DFT-PBEsol predicts that CdMgSeTe₂Zn [C2] has a lowest zone-center optical phonon frequency (negative if imaginary) of 37.48 cm⁻¹.